At the DFT-r2SCAN level, LiSnAs (lithium tin arsenide) in No. 166 (-3% biaxial strain in the (10-10) plane, other dimensions held) shows a mean nearest-neighbor separation of 2.627 angstrom, a shortest center-to-vertex distance in the Li coordination polyhedron of 2.564 angstrom and a maximum distance from Li to its first-shell neighbors of 2.927 angstrom.
According to r2SCAN+rVV10, Y2Se3 in R-3m (on the lattice of Sc2Se3) has a calculated energy gap of 1.5 eV.
According to DFT-PBEsol, Rb₂LiIrCl₆ (rubidium lithium iridium chloride) in No. 87 (remark: without LO-TO splitting) has a top zone-centre optical mode of 339 cm-1.
According to DFT-r2SCAN, the Ni-Au-Sn compound NiAuSn₂ in No. 164 has an electronic DOS in a window of about ±0.4 eV centered on the Fermi energy of 0.432 states/eV per atom, a Γ-point frequency of the computational cell's topmost phonon branch of 223.3 cm-1 and an alloy formation enthalpy from the P63/mmc parent compounds AuSn and NiSn of -26.46 meV per atom.
According to MACE-MPA-0 (machine-learned potential), La₂Co₄AsP₃ in No. 38 (remark: without LO-TO splitting) has a top zone-centre optical mode of 359 cm-1.
At the DFT-PBEsol level, the Sc-Ir-Ga compound ScIr₂Ga₂ in No. 139 shows an E_form of -0.5 eV per atom.
According to MACE-MPA-0 (machine-learned potential), ZrV₂C₂ (zirconium vanadium carbide) in No. 166 has a C44 of 36.08 GPa, a Poisson's ratio (Voigt–Reuss–Hill average) of 0.342, an isotropic aggregate VP of 6.755 km s⁻¹, a transverse elastic wave velocity in the polycrystal of 3.309 km s⁻¹ and an elastic Debye temperature θD of 485.5 K.
According to PET-OMat-S (machine-learned potential), the Ti-Cu-Co-Al compound TiCuCoAl in No. 216 has a K0 of 155 GPa.
According to DFT-PBEsol, TiSi₃C₄ in No. 156 (+2.4% uniaxial strain along [1-100]) has a volume per atom of 11 Å^3/atom.
At the DFT-HSE06 level, GeSi₂ in No. 156 (+2.4% uniaxial strain along [0001]) shows a calculated minimum direct energy gap of 2.060 eV.
According to LDA (VWN), YGa₄ScN₆ (yttrium gallium scandium nitride) in No. 156 has a calculated energy gap of 1.9 eV.
At the DFT-HSE06 level, NaFe₂BiO₆ (sodium iron bismuth oxide) in No. 146 shows a total magnetic moment per atom of 0.8 μ_B/atom.